Simulation summary

According to r2SCAN+U, K6CoF8 (space group R-3m) has a net magnetic moment of 0.20 μB per atom.

According to r2SCAN meta-GGA, Fe5Ge3 (space group Cmcm) has a net magnetic moment of 0.00 μB per atom. Experimentally, Fe5Ge3 (B8_2, P63/mmc) has a saturation moment per atom of 1 μB (0 K).

At the r2SCAN meta-GGA level, La2MnAl3 (space group R-3m) shows a net magnetic moment of 0.64 μB per atom.

According to r2SCAN meta-GGA, Cu4PtO5 (space group P2/m) has a net magnetic moment of 0.00 μB per atom.